{"compound": "non-crystalline In-Zn oxide of metal composition In:Zn = 1:2", "system": "Zn atom (bonded to 5 O; to 4 O without the defect; 2.40 Å from the defect) at interstitial H (charge -1; as a hydroxyl; nearest metals Zn at 2.4 Å, Zn at 2.4 Å, Zn at 2.4 Å, Zn at 2.4 Å and In at 2.5 Å)", "method": "DFT-r2SCAN", "remark": "such values missed their lab check; a learned potential made the glass; it may ionize in a larger cell; metals trap two of the electrons, and in HSE06 such forms are almost never as stable as charge +1", "nuclear quadrupole coupling constant C_Q of ⁶⁷Zn [MHz]": 16.8, "η (EFG)": 0.33}
{"compound": "La2Si2O7 (amorphous)", "system": "reaction Si-O + H2 → Si-H + H-O of one molecule with one Si-O bond, arithmetic mean across 3 typical bonds", "method": "r2SCAN on r2SCAN+rVV10 geometries", "remark": "barely checked against measurements; a learned potential made the glass; probably about 0.2 eV too low, to judge by coupled cluster on molecules; the search is unsure in glasses with a metal; at some sites the attacked bond doesn't fully break; includes the molecule's move from another atom, where it may react more easily", "reaction barrier measured from the molecule's most stable state beside the bond [eV]": 2.06}
{"compound": "c-[CH(O)CHCHCHCH]* + O* → c-[CCHCH(O)CHCH]* + OH* on Rh(100)", "method": "RPBE//rev-vdW-DF2", "remark": "not checked against measurements", "reaction energy for separately adsorbed reactants and products [eV]": 0.42}
{"compound": "non-crystalline In-Ga oxide of metal composition In:Ga = 1:2", "system": "In atom (neighbours O at 2.10, 2.10, 2.14 and 2.16 Å; H at 1.86 Å; nearest metal In at 3.10 Å; 1.86 Å from the defect) at interstitial H (charge -1; as H on metal; nearest metals In at 1.9 Å, In at 2.0 Å, Ga at 3.2 Å, Ga at 3.2 Å and In at 3.5 Å)", "method": "r2SCAN ΔSCF", "remark": "not checked against measurements; a learned potential made the glass; usually not the lowest form at this charge; includes a lasting rearrangement of the glass; without the cell's charged background, about 0.2 eV higher per unit of positive charge", "ΔBE(In 3d) relative to the In mean in the defect-free film [eV]": 0.25}
{"compound": "gas-phase protolysis Pt(CH3O)(CH3)2Cp + CH3OH → Pt(CH3O)2(CH3)Cp + CH4", "method": "PW6B95-D3(BJ)//ωB97X-D3(BJ)", "remark": "the same calculation in ωB97M-V missed its lab check on activation energies; part of the path wasn't followed, so the barrier may be higher", "activation enthalpy at 298 K relative to the separated reactants on the singlet surface [kJ/mol]": 162.1}
{"compound": "h-boron nitride", "space_group": "P63/mmc, hexagonal", "system": "missing N atom complexed with Mg on the B site, defect charge 0, lattice constants taken from experiment", "method": "DFT-r2SCAN", "remark": "the vacancy's electrons may be shared out unevenly", "mean Bader charge on 2 N atoms at 3.1 Å from the defect centre [e]": -2.24, "mean Bader charge on 2 B atoms at 3.3 Å from the defect centre [e]": 2.22, "mean Bader charge on 2 B atoms at 3.5 Å from the defect centre [e]": 2.21}
{"compound": "HfO2(-111) (monoclinic, hydroxylated, 2.3 terminal OH + 2.3 bridging OH + 2.3 H2O per nm²)", "system": "N atom (bonded to O of the surface) of reacted NF3 (split into FNO (with O from the slab, with no bond to the surface) and 2 × F (on Hf)), adsorbate coverage of 0.76 per nm²", "method": "r2SCAN+rVV10", "remark": "other products may be lower", "N–O bond length to the surface [Å]": 1.10, "vertical position with respect to the top non-H surface atom prior to adsorption [Å]": 0.8}
{"compound": "gas-phase reaction Hf(NH2)2Cl2 + NH3 → Hf(NH2)3Cl + HCl", "method": "collision-limit rate theory on PBE0-D3(BJ)//ωB97X-D3(BJ)", "remark": "the same calculation in ωB97M-V missed its lab check on rates; no saddle was found, and the real rate may be far lower", "upper-bound log₁₀[k∞(100 °C)/(cm³ molec⁻¹ s⁻¹)]": -23.1, "upper-bound log₁₀[k∞(200 °C)/(cm³ molec⁻¹ s⁻¹)]": -20.2, "upper-bound log₁₀[k∞(300 °C)/(cm³ molec⁻¹ s⁻¹)]": -18.2, "upper-bound log₁₀[k∞(400 °C)/(cm³ molec⁻¹ s⁻¹)]": -16.8}
{"compound": "2H-tungsten disulfide", "space_group": "P63/mmc, hexagonal", "system": "H in an interstitial position, μ_tot(q = +1) = 0 μB, μ_tot(q = 0) = 1 μB, q = +1 in a metastable atomic configuration", "method": "HISS", "remark": "one vibration describes it poorly; such barriers missed their lab check, and real ones can be far lower", "hole capture barrier Eb (classical, CCD, initial charge state q = 0) [eV]": 0.17}
{"compound": "beta-gallium oxide", "space_group": "C2/m, monoclinic", "system": "Sr on the Ga site, 6-fold O-coordinated Ga site, mean distance 2.00 Å, total magnetic moment 1 μB for q = +2 and 2 μB for q = +1", "method": "DFT-r2SCAN", "remark": "the same atoms are lower as another defect; the spin is unsure; may be a broken-symmetry spin state; one charge would lose its carrier to a band; the host also self-traps holes; from an extrapolated curve; such barriers missed their lab check, and real ones can be far lower", "hole capture barrier Eb (classical, CCD, initial charge state q = +1) [eV]": 0.32, "Marcus barrier for hole capture in charge state +1 [eV]": 0.31}
{"compound": "non-crystalline In-Ga oxide of metal composition In:Ga = 1:5", "system": "In atom (bonded to 6 O; 3.98 Å from the defect) at an O vacancy with two H 4.0 and 5.8 Å away (charge +2; as one H on metal and a hydroxyl; the missing O was bonded to 3 Ga; the metals nearest to the vacant site are Ga at 2.1 Å, Ga at 2.2 Å, Ga at 2.6 Å, Ga at 2.8 Å and Ga at 3.0 Å)", "method": "HSE06 on r2SCAN geometries", "remark": "such values missed their lab check, which had only other elements; a learned potential made the glass; includes a lasting rearrangement of the glass; the sign means little, as η is near 1", "¹¹⁵In quadrupolar coupling constant C_Q [MHz]": -173}
{"compound": "non-crystalline Ga-Zn oxide of metal composition Ga:Zn = 5:1", "system": "O atom (bonded to 3 Ga; 3.23 Å from the defect) at an O vacancy (charge 0; the missing O was bonded to 3 Ga; nearest metals Ga at 1.4 Å, Ga at 1.6 Å, Ga at 2.6 Å, Ga at 3.3 Å and Ga at 3.3 Å)", "method": "DFT-r2SCAN", "remark": "such values missed their lab check; a learned potential made the glass; includes a lasting rearrangement of the glass", "¹⁷O quadrupole coupling constant (C_Q) [MHz]": 5.53, "η (EFG)": 0.57}